Calculated properties

Cu2SiS3, film, in (010) orientation,, about 11 Å thick (on the ordered crystal's own axes)
functional: r2SCAN meta-GGA
E_vac − E_VBM: 4.70 eV

Pb2AuI7 (lead gold iodide) [P-1], (100) surface plane, 4.3 Å film
functional: PBEsol+D3(BJ)
E_vac − E_VBM: 5.72 eV

Fr2Zn2Te3 (francium zinc telluride) [C2/m], (010) surface plane, 8.9 Å film
functional: GGA-PBEsol
remark: doubtful: the cells may differ in a second way, such as a distortion that only some of them made, so their differences needn't come from the stated change
E_vac − E_VBM: 4.45 eV

Mg2CdZnSe4 (magnesium cadmium zinc selenide) [P3m1], (11-20) surface plane, 8.3 Å film
functional: HSE06 hybrid DFT
E_vac − E_VBM: 6.54 eV

PbScIO6 [P312], (11-20) surface plane, 8.1 Å film
functional: r2SCAN meta-GGA
E_vac − E_VBM: 7.45 eV

PtSSe [C2/m], 2D slab, 1 layer
functional: DFT-LDA
E_vac − E_VBM: 6.14 eV

SiO2 [R32], (10-10) surface, 4.6 Å film
functional: r2SCAN meta-GGA
E_vac − E_VBM: 7.40 eV
measured: SiO2 (amorphous): ionisation energy 9.4 eV

MgSn2O3 (magnesium tin oxide) [Pmmn], 2D slab, 1 layer
functional: HSE06+D3
E_vac − E_VBM: 5.79 eV

SrMg2H6 (strontium magnesium hydride) [P-31m], (11-20) surface plane, 10.2 Å film
functional: LAK
remark: doubtful: the cells may differ in a second way, such as a distortion that only some of them made, so their differences needn't come from the stated change
E_vac − E_VBM: 5.73 eV

LaPtAs (lanthanum platinum arsenide), film, in (110) orientation,, about 7 Å thick (on the ordered crystal's own axes), with Y for the outermost La
functional: r2SCAN meta-GGA
E_vac − E_VBM: 3.99 eV

Tl2ZrBr6 (thallium zirconium bromide) [C2/m], (110) surface plane, 11.9 Å film
functional: r2SCAN meta-GGA
remark: doubtful: the cells may differ in a second way, such as a distortion that only some of them made, so their differences needn't come from the stated change
E_vac − E_VBM: 7.03 eV

orthorhombic perovskite ZnGeO3, (001) surface plane, 5.0 Å film
functional: HSE06 hybrid DFT
E_vac − E_VBM: 7.57 eV

BaAlSnH [P3m1], (11-20) surface, 6.9 Å film
functional: vdW-DF-cx
E_vac − E_VBM: 3.88 eV

GaAl2As3 (gallium aluminum arsenide) [P63mc], (10-10) surface plane, 6.9 Å film
functional: PBEsol+D3(BJ)
E_vac − E_VBM: 5.21 eV

GeP, point defect As_P in a sheet, 1 in 18
functional: r2SCAN meta-GGA
E_vac − E_VBM: 5.91 eV

Cd3S2Te [P63mc], (10-10) surface, 7.4 Å film
functional: GGA-PBEsol
E_vac − E_VBM: 5.16 eV

TiPtSe4 (titanium platinum selenide) [C2/m], 2D slab, 2 layers
functional: rVV10
E_vac − E_VBM: 5.49 eV

GdZnPO [R-3m], (11-20) surface, 3.9 Å film
functional: GGA-PBEsol
E_vac − E_VBM: 4.64 eV

Sc3AsTe3 [P21/m], (010) surface plane, 7.9 Å film
functional: HSE06 hybrid DFT
remark: doubtful: this k-mesh is coarse for a metal
E_vac − E_VBM: 5.31 eV

InAlSb2 (indium aluminum antimonide) [P-4m2], (100) surface plane, 15.7 Å film
functional: HSE06 hybrid DFT
E_vac − E_VBM: 4.97 eV

CuSbS2 [C2/c], (110) surface, 9.8 Å film
functional: r2SCAN meta-GGA
E_vac − E_VBM: 4.87 eV
measured: CuSbS2 (Pnma): ionisation energy 4.98 eV (XPS)

Sb4STe5 [Cm], sheet, 1 layer
functional: HSE06+D3
remark: doubtful
E_vac − E_VBM: 5.11 eV

AgAlS2 [Pna21], (100) surface, 13.2 Å film
functional: DFT-LDA
E_vac − E_VBM: 6.19 eV

LuScO3 (lutetium scandium oxide) [Pnma], (100) surface plane, 5.6 Å film
functional: r2SCAN meta-GGA
E_vac − E_VBM: 5.92 eV